Calculated properties

PBEsol gives Ti2MnIn (P4/mmm) an average DOS within approximately ±0.2 eV of the Fermi level of 0.510 states/eV per atom, an average electron speed at the Fermi level of 2.618 10⁵ m/s, a Hill shear modulus of 53.27 GPa, a Hill-averaged Young's modulus of 141.0 GPa, an elastic modulus C11 of 269.0 GPa and an elastic modulus C12 of 65.74 GPa.
PBEsol predicts that a film with its surfaces parallel to the (100) planes of La3Pd (≈7 Å thick, La → Ce substitution at the outermost La sites) has an average DOS within approximately ±0.2 eV of the Fermi level of 2.329 states/eV per atom, a spin polarization P close to the Fermi level of 45.92 % and a largest atomic spin magnetic moment of 1.026 μ_B.